Simulation summary

Li3GeSb3Te7 [R3, #146] was studied in r²SCAN+rVV10, averaged at 300 K, where its mean hole mass equals 0.37 mₑ. potassium barium copper arsenide (KBaCu2As2) [P-3m1, #164] (wavelength: 633, thickness: 10) was studied in DFT-r2SCAN, where its least plasma energy over polarisations equals 0.10 eV, its ratio of the second-greatest to the greatest of the three principal plasma energies equals 1, its reflectance at 633 nm equals 39 %, its plasmonic quality −ε1/ε2 at 633 nm equals 0.00, its lightness L* equals 57 and its redness a* equals 17.